Hg3Pb3SeTe5 (Cm) / N12 / hole conductivity effective mass (directional harmonic mean): 0.484 m₀
CsMnBr3 (P63/mmc) / DFT-HSE06 (remark: not the ground state; doubtful) / hole conductivity effective mass (directional harmonic mean): 0.981 m₀
B3AlNP3 (Amm2) / GAM / hole conductivity effective mass (directional harmonic mean): 0.316 m₀
AlGa4BP6 (P3m1) / DFT (LDA) / hole conductivity effective mass (directional harmonic mean): 0.243 m₀
Pb5SnSeTe5 (Cm) / DFT-r2SCAN (remark: doubtful) / hole conductivity effective mass (directional harmonic mean): 0.170 m₀
Rb2TeCl4Br2 (I4/mmm) / SCAN / hole conductivity effective mass (directional harmonic mean): 1.278 m₀
TaNb2VO10 (Cm), at 8 GPa / MS2 / hole conductivity effective mass (directional harmonic mean): 1.840 m₀
Sc2Se2S (R3m) / r2SCAN+rVV10 / hole conductivity effective mass (directional harmonic mean): 0.851 m₀ / Hill shear modulus: 22.30 GPa / isotropic Young's modulus in the Voigt–Reuss–Hill (VRH) scheme: 56.01 GPa / c11: 113.1 GPa / c12: 29.52 GPa
Zr3TiO8 (zirconium titanium oxide) (P-43m), at 7.5 GPa / r2SCAN+rVV10 / hole conductivity effective mass (directional harmonic mean): 2.271 m₀
AgBC4N4 (P-43m), -0.8% uniaxial strain along [001] / DFT-r2SCAN (remark: doubtful) / hole conductivity effective mass (directional harmonic mean): 4.556 m₀
monoclinic HfO2 (P21/c), -2.25% biaxial strain in the (001) plane / DFT (LDA) (remark: doubtful) / hole conductivity effective mass (directional harmonic mean): 3.123 m₀
Rb3TcO4 (rubidium technetium oxide) (I-42m), +2% uniaxial strain along [100], other dimensions held / DFT-r2SCAN (remark: doubtful) / hole conductivity effective mass (directional harmonic mean): 6.014 m₀
ZnHgMg2SeTe3 (Amm2) / DFT-PBEsol (remark: doubtful) / hole conductivity effective mass (directional harmonic mean): 0.188 m₀
C2H6Zn (P21/c), at 3 GPa / rVV10 (remark: doubtful) / hole conductivity effective mass (directional harmonic mean): 1.687 m₀
Bi2Ge3O9 (P63/m), -1.2% biaxial strain in the (11-20) plane / r2SCAN+D3(BJ) / hole conductivity effective mass (directional harmonic mean): 1.356 m₀ / E(ε) − E(0): 2.040 meV atom⁻¹ / avg. in-plane stress (+ = tension): -1.595 GPa
CaMg5As4 (calcium magnesium arsenide) (P-3m1), -1% biaxial strain in the (0001) plane / DFT-r2SCAN / hole conductivity effective mass (directional harmonic mean): 0.276 m₀ / E(ε) − E(0): 2.036 meV atom⁻¹ / avg. in-plane stress (+ = tension): -1.466 GPa
UCaO4 (R-3m) / DFT-r2SCAN / hole conductivity effective mass (directional harmonic mean): 1.752 m₀
PbNa2SiSe4 (I-42m) / rVV10 (remark: doubtful) / hole conductivity effective mass (directional harmonic mean): 1.228 m₀
Ti2ZrGeO8 (Cm), at 10 GPa / DFT-PBEsol (remark: doubtful) / hole conductivity effective mass (directional harmonic mean): 4.284 m₀
CsIrS2 (cesium iridium sulfide) (P63/mmc) / DFT-PBEsol / hole conductivity effective mass (directional harmonic mean): 0.772 m₀ / Hill shear modulus: 44.32 GPa / isotropic Young's modulus in the Voigt–Reuss–Hill (VRH) scheme: 111.7 GPa / c11: 169.5 GPa / c12: 61.47 GPa
HfWO5 (hafnium tungsten oxide) (Pm) / WC / hole conductivity effective mass (directional harmonic mean): 2.316 m₀
Ge3Si7 (Cm) / DFT-r2SCAN / hole conductivity effective mass (directional harmonic mean): 0.186 m₀
BaB2O3F2 (P31m) / DFT-HSE06 (remark: doubtful) / hole conductivity effective mass (directional harmonic mean): 1.781 m₀
InAl2P2As (P3m1), on the lattice of GaAl2P2As / DFT-PBEsol / hole conductivity effective mass (directional harmonic mean): 0.286 m₀
V2MnBaK2O8 (P-3m1), -1% biaxial strain in the (11-20) plane / EV93 (remark: doubtful) / hole conductivity effective mass (directional harmonic mean): 8.990 m₀
Sr2ZrHfO6 (strontium zirconium hafnium oxide) (Fm-3m), on the lattice of Sr2ZrTiO6 / DFT-PBEsol (remark: doubtful) / hole conductivity effective mass (directional harmonic mean): 1.261 m₀
In2AlGaSe4 (indium aluminum gallium selenide) (P1), +1.6% biaxial strain in the (010) plane, other dimensions held / DFT-r2SCAN / hole conductivity effective mass (directional harmonic mean): 0.336 m₀
beta-acetonitrile (C2H3N), at 1 GPa / r2SCAN+D3(BJ) / hole conductivity effective mass (directional harmonic mean): 1.617 m₀
C9H5N (P-1), +1.5% biaxial strain in the (001) plane / r2SCAN+rVV10 (remark: doubtful) / hole conductivity effective mass (directional harmonic mean): 2.643 m₀
BI3 (P63/m) / optB86b-vdW / hole conductivity effective mass (directional harmonic mean): 2.266 m₀
LuAgO2 (P63/mmc), +1.12% shear strain between [0001] and [1-100] / DFT-r2SCAN (remark: doubtful) / hole conductivity effective mass (directional harmonic mean): 1.375 m₀
BiPO4 (I41/a) / DFT-PBEsol / hole conductivity effective mass (directional harmonic mean): 0.994 m₀